Simulation summary

1. the gas-phase dissociative electron attachment e⁻ + GaMeBr → GaBr + CH3⁻: r2SCAN-D4//ωB97X-D3(BJ) (remark: not checked against measurements) thermochemical threshold E_th(0 K) 1.02 eV